First-principles data

[r2SCAN meta-GGA] Hf2InC MAX phase: G = 101.1 GPa, Young's modulus = 244 GPa
[r2SCAN meta-GGA] BaSrPdF6 (Aea2): magnetic moment = 0.0 μB per atom